Calculated properties

Formula & Space group & Case & Functional & Remark & Result \\
\hline
GeBi2Ga2Te7 & P-3m1 & on the lattice of GeBi2Sb2Te7 & LDA & - & density of states within about 0.4 eV of the Fermi level 0.325 states/eV per atom \\
RbLaVO$_{4}$ & P4/nmm & - & PBE+U & - & largest spin moment on one atom 1.000 μB \\
Ga$_{4}$AsSb$_{3}$ & P$\bar{4}$3m & - & PBE+D3(BJ) & - & formation energy -0.14 eV per atom \\
ZnCd$_{3}$Te$_{4}$ & P$\bar{4}$3m & uniaxially strained by -3.6% along [110], zero transverse strain & PBE & - & calculated smallest direct gap 0.682 eV \\
Ge$_{3}$Sn$_{3}$N$_{8}$ & P$\bar{6}$ & - & r2SCAN & - & volume 14.3 Å³ per atom \\
TaSn2S3Se3 & P3m1 & - & r2SCAN & doubtful: it includes the strain energy of another functional's geometry & formation energy -0.58 eV per atom \\
CoSb$_{6}$Te$_{2}$ & P$\bar{6}$2m & - & r2SCAN+SOC & - & calculated band gap 0.00 eV \\
Sn$_{2}$P & I4$_{1}$/amd & +2.25% biaxial strain in (001), no Poisson relaxation & r2SCAN & - & density of states within about 0.2 eV of the Fermi level 0.362 states/eV per atom \\
Bi$_{2}$GaSbTe$_{6}$ & - & nanosheet & HSE03 & - & ionization energy 5.35 eV \\
β-tin Si & I4$_{1}$/amd & +4.5% uniaxial strain parallel to [110] & GFN1-xTB (tight binding) & - & density of states within about 0.2 eV of the Fermi level 0.557 states/eV per atom; mean Fermi velocity 8.078 10⁵ m/s; energy relative to the unstrained cell 19.84 meV/atom; uniaxial stress, positive in tension 8.109 GPa \\
InAlO$_{3}$ & R3c & biaxially strained by +0.5% in the (0001) plane & PBE & - & lattice constant a 5.225 Å; lattice constant c 13.47 Å; density 5.938 g/cm³; mean distance to the nearest neighbour 1.956 Å; shortest distance from O to its first shell of neighbours 1.912 Å; longest distance from O to its first shell of neighbours 2.305 Å \\
Sb$_{4}$SeS$_{5}$ & P2$_{1}$/m & - & r2SCAN & - & mean electronic relative permittivity 13.38; long-wavelength refractive index (mean over directions) 3.658 \\